First-principles data

When N on P's site at the P core of the 30° Shockley partial in InP [F-43m] (Burgers vector 1/6⟨112⟩, line along ⟨110⟩, glide plane (111), core structure: glide set, with its core atoms paired along the line, one defect per 16.7 Å of line) is calculated with DFT (r2SCAN), the N nearest-neighbour distance at the dislocation core (q = 0) is 2.21 Å, the net atomic charge of N at the dislocation core from Löwdin population analysis, charge state 0 is -0.82 e, the lowest-energy site to core center distance (q = 0) is 4.0 Å and the excess Voronoi cell volume in the defect-free core at its preferred segregation site (charge state 0) is -5.0 %.